Computed values

diamond (Fd-3m) with 3.12% of the C atoms replaced by B (5.5×10²¹ cm⁻³), neutral dopants in a periodic supercell, undoped r2SCAN lattice parameters, without SOC by TASK on r2SCAN geometries (remark: not checked against measurements) -> M_rms·V_cell for dopant scattering of holes (q = 1.25 Å⁻¹, states 0.82 eV from E_v) 57 eV Å³
magnesium-doped GaP (F-43m) with a dopant concentration of 7.7×10²⁰ atoms/cm³ (3.12% of the gallium replaced), neutral dopants in a periodic supercell, undoped r2SCAN lattice parameters, without SOC by LAK on r2SCAN geometries (remark: not checked against measurements) -> M_rms·V_cell for dopant scattering of holes (q = 0.58 Å⁻¹, states 0.27 eV from E_v) 47 eV Å³
lithium-doped ZnTe (F-43m) with a dopant concentration of 2.8×10²⁰ atoms/cm³ (1.56% of the zinc replaced), periodically arranged neutral impurities, cell dimensions from r2SCAN+rVV10 for the undoped crystal, no spin-orbit interaction by DFT (r2SCAN) (remark: not checked against measurements) -> M_rms·V_cell for dopant scattering of holes (q = 0.45 Å⁻¹, states 0.14 eV from E_v) 20 eV Å³